RPBE//rev-vdW-DF2 predicts that adsorbed Si3H8 splitting into adsorbed SiH3SiH2 and adsorbed SiH3 on the Si-terminated (111) facet of CoSi2, precovered with 1.8 PF3 nm⁻² (1.12 nm² cell) has a transition-state energy referenced to the vapor-phase reactant of 1.45 eV and a ΔE_a,app (covered − clean), with gas-phase reference states of 0.19 eV. DFT-PBEsol predicts that the band of the Si-O stretch of OH bonded to Si (mixed with the motion of the slab's own bonds; the lower in wavenumber of 2 such; one mode per cell) at the reacting site before the step O-H* + O-HfI3* → (O)2HfI2* + HI (earlier: HfI4 binds at O-H and loses I as HI) on amorphous SiO2 with 4.1 OH per nm² (1.5 nm² cell) (remark: such values missed their lab check in r2SCAN+rVV10; one small patch, and a learned potential made the glass) has a wave number (harmonic) of 965 cm⁻¹. r²SCAN+rVV10 predicts that Hf(NMe2)4 adsorbed on fluorinated rutile GeO2(110), with 5.6 terminal F and 5.6 bridging F per nm² (coverage 0.93 per nm², intact) (remark: not checked against measurements; the gap nearly closes, so it's sensitive to the cell and method; a lower structure may have been missed; depends on the slab's thickness) has a binding energy to the surface (negative if bound) of -1.66 eV. DFT (r2SCAN) gives an ordinary Si–N bond near the interface between the Si3N4 film and the polar surfaces of Al0.25Ga0.75N (1.1 Å into the amorphous Si3N4 from interface 2, the N face, (000-1), of Al0.25Ga0.75N against Si3N4, total charge 0, reaction: Si-N + H2O → Si-OH + H-N) (remark: one path at one site in one model; the bonds that change differ from those named; an end point may not be fully relaxed; may include a change elsewhere in the stack; the path dips below its end; not checked against measurements) a ΔE_rxn of -0.09 eV. DFT-PBEsol predicts that Ga+Y co-substituted AlN in the zinc blende structure (cation site fractions: Ga 12.5%, Y 12.5%) (stress-free, one quasi-random Al36Ga6Y6N48 cell) (remark: the same calculation in HSE06 missed its lab check) has a calculated energy gap (counting any defect levels) of 2.88 eV. G0W0@ωB97X-D3(BJ)//ωB97X-D3(BJ) gives gaseous InHEt2 (name: diethylhydridoindium) a negative of the energy of occupied level 1 relative to vacuum, counted from the highest, degenerate levels grouped of 8.8 eV. ωB97M-V/SMD//B3LYP-D4 with 12 explicit outer waters plus a DLPNO-CCSD(T) correction found without them gives [ZnI(H2O)5]⁺(aq) + I⁻(aq) ⇌ [ZnI2(H2O)2](aq) + 3 H2O (remark: the same calculation in ωB97M-V/SMD missed its lab check; the method's mean absolute error on like measurements is 2.3 log units) a decadic logarithm of the complexation constant at 25 °C of 2.1. transition-state theory with Eckart tunneling on PW6B95-D3(BJ)//ωB97X-D3(BJ) (ωB97X-V for some structures) predicts that the vapor-phase ligand metathesis of WHCl5 with BH3 giving WH2Cl4 and BH2Cl (remark: not checked against measurements; in ωB97M-V at 300 °C it's limited by collisions, so only an upper bound; overstated, as the saddle lies below the reactants; another path may be far faster) has a log10 of the high-pressure-limit rate constant (cm³ molecule⁻¹ s⁻¹) at 100 °C of -9.2, a log10 of the high-pressure-limit rate constant (cm³ molecule⁻¹ s⁻¹) at 200 °C of -9.2, a log10 of the high-pressure-limit rate constant (cm³ molecule⁻¹ s⁻¹) at 300 °C of -9.1 and a log10 of the high-pressure-limit rate constant (cm³ molecule⁻¹ s⁻¹) at 400 °C of -9.2. PBEsol ΔSCF on r²SCAN+rVV10 geometries predicts that a C atom (in C3H9Si; bonded to 3 H and Si) of reacted SiHMe3 (split into C3H9Si (on Ta) and H (on Ta)) on bare Ta(110) (coverage 0.81 per nm²) (remark: not checked against measurements; other products may be lower) has a core-level C 1s binding-energy shift (relative to C bonded to 3 H and Si in gaseous SiHMe3, after adding the adsorbate-free surface's work function) of -1.23 eV. DFT (r2SCAN) predicts that the W_Hf-V_O associate in ordered Hf0.5Zr0.5O2 (Pc) (polar orthorhombic phase, Hf and Zr in alternate (001) planes, charge +2, on the O site with 2 Hf at 2.13 to 2.25 Å and 2 Zr at 2.13 to 2.26 Å, atom: W with 6 O at 1.85 to 2.19 Å, part of the defect) (remark: the ground state's spin is unsure) has a ground-state Bader charge of W of 2.33 e. RPBE on rescaled r²SCAN geometries gives an excess fluorine atom in a-Ta50N32O18 (in one cell, at the most stable site, with nearby atoms Ta 2.05, Ta 2.08, O 2.69 Å away, without zero-point energy) (remark: not checked against measurements; a site's energy may be too low, if the glass itself settled; a cell of the glass isn't fully settled; a most stable site has a host atom moved to another place, and a lower one may have been missed; a learned potential made the glass) a solution energy E_sol at the lowest-energy site (per atom, referenced to F2 gas) of -3.69 eV. PBEsol on r²SCAN geometries gives an added Ir atom in a-TiSi2O6 (charge +1, Fermi level at mid-gap, mean over cells' lowest sites) (remark: not checked against measurements; a learned potential made the glass) a dissolution energy relative to bulk Ir of 3.19 eV and a solution energy relative to a free iridium atom of -5.18 eV. DFT (r2SCAN) predicts that vacancy-assisted Ni migration in CZr (Fm-3m) (on C's site, paired with a vacancy of C) (remark: not checked against measurements) has a solute–vacancy binding energy (positive = attractive) of 0.15 eV. ωB97X-D3(BJ) gives the transition state of the gas-phase ligand exchange WO2Cl2 + GeH4 → WH(O)2Cl + GeH3Cl (singlet path) an absolute frequency of the imaginary mode of 268 cm⁻¹, an additional inter-reactant W–Ge bond distance of 3.23 Å, a W-Ge MBO (additional reactant–reactant bond) of 0.15 and a net charge of the first reactant fragment from Hirshfeld population analysis of -0.19 e. r²SCAN on HSE06 geometries gives the B_C-Si_C associate in 4H-CSi (4H polytype, charge 0, spin 1/2, on the quasi-cubic site of C and the quasi-cubic site of C, about C1 symmetry, nucleus: Si with 3 C at 1.88 to 1.89 Å and 1 B at 1.98 Å, 1.98 Å from the atom with the most spin) a site spin magnetisation (Voronoi-cell integration) of 0.081 electrons. DD-RSH-CAM predicts that a Nb_Ca center in fluorite CaF2 has a d_NN(Nb–F) at q = 0 of 2.32 Å, a magnitude of the Nb displacement from its lattice site for defect charge 0 of 0.00 Å, a d_NN(Nb–F) at q = -1 of 2.46 Å and a magnitude of the Nb displacement from its lattice site for defect charge -1 of 0.00 Å. rev-vdW-DF2 predicts that an ordered monolayer of the carboxylic acid C11H5F17O2 (R-COOH → RCOO* + ½ H2, R = 1H,1H,2H,2H-perfluorodecyl) on bare (110) surface of NiAl (2.47 molecules per nm², 2 per cell) has a count of tail torsion angles in the gauche state of 0 per cell, an average number of bonds anchoring the adsorbate to the surface of 2 per molecule and a mean O_ads–Al_surf bond length of 1.90 Å. DFT-PBEsol predicts that a single Co adatom on Ru(0001) with Sb in a quarter of its top layer (remark: the added element's arrangement is assumed) has a distance to the closest Ru atom at the transition state for the easiest surface hop of 2.19 Å, a vertical distance above the clean surface's outermost atom at the saddle of the minimum-barrier hop of 1.43 Å, a Bader charge at the saddle point of the lowest-barrier hop of 0.07 e and an absolute value of the Hirshfeld-projected spin moment on the adatom, easiest-hop TS of 1.54 μB. DFT (r2SCAN) predicts that H_O in the Ru(0001)/a-Al2O3/Ru(0001) stack (8.1 Å from the electrode's outer plane at interface 1, in the amorphous Al2O3, at a site bonded to 3 Al, 10.5×10¹³ per cm²) (remark: one site in one model; includes another atom's leaving its site; the charge is unsure) has a stable charge state for E_F at the electrode Fermi level of 1 e. LAK on r²SCAN geometries predicts that a Ga atom (bonded to 4 O; 3.34 Å from the defect) at interstitial H (charge -1; as a hydroxyl; nearest metals Ga at 2.3 Å, Ga at 2.5 Å, Ga at 2.6 Å, Ga at 2.7 Å and Ga at 2.7 Å) in amorphous In-Ga oxide (In:Ga = 1:5) (remark: such values missed their lab check; a learned potential made the glass; metals trap two of the electrons, and in HSE06 such forms are almost never as stable as charge +1; includes a lasting rearrangement of the glass) has a ⁷¹Ga QCC (C_Q) of 16.8 MHz. RPBE on rescaled rev-vdW-DF2 geometries predicts that outward diffusion of Si at the Al-terminated Al3Ta(110) surface (1.4 Si atoms/nm², from its most stable site 2.15 to 5 Å deep to that on the surface) (remark: not checked against measurements; metastable, as a structure with a displaced host atom lies over 1 eV lower; the saddle leads to a state with a displaced host atom; not the effective barrier, as the route passes a lower minimum that would trap the atom) has an energy of the saddle point relative to the starting site, without zero-point energy of 0.37 eV. DFT (r2SCAN) predicts that an O atom (bonded to 4 Zn; 2.67 Å from the defect) at an O vacancy holding one H (charge -1; as H on metal; the missing O was bonded to 1 Ga and 3 Zn; nearest metals Ga at 1.6 Å, Zn at 1.8 Å, Zn at 2.1 Å, Zn at 2.7 Å and Ga at 3.2 Å) in amorphous Ga-Zn oxide (Ga:Zn = 1:5) (remark: such values missed their lab check; a learned potential made the glass; metals trap two of the electrons, and in HSE06 such forms are almost never as stable as charge +1) has a C_Q(¹⁷O) of -2.96 MHz and an electric-field-gradient (EFG) asymmetry η of 0.88. PBE0-D3(BJ)/SMD//B3LYP-D4 gives the aqueous cleavage of the Zn-O bond of Zn(OH)(H2O)2-OZn(OH)(H2O)2 (a cluster model of an oxide of In, Ga, Zn or Sn, such as IGZO or ITO) by acetic acid (3 further explicit waters, etchant at 1 mol/L, a path on which the metal first binds the new group) (remark: this method missed its lab check; the metal has fewer neighbors than in many solids, so may react far more easily than its film; the metal may hold too few waters; ωB97M-V's barriers on metals are below measured ones; forms with a further bridge, which can be much lower, were left out) a log10 of the per-bond transition state theory rate in s⁻¹ at 25 °C in 1 M etchant of 9.0. optB88-vdW//rev-vdW-DF2 predicts that the reaction SiH2I2* → SiHI2* + H* on Ru/Si-terminated CsCl-type RuSi(110) precovered with 7.2 Cl per nm² (0.97 nm² cell) (remark: not checked against measurements; the layer rearranges into a higher form than its reference, and a lower one may exist; an adsorbed state may be short-lived) has a reaction energy for separately adsorbed reactants and products of 0.16 eV.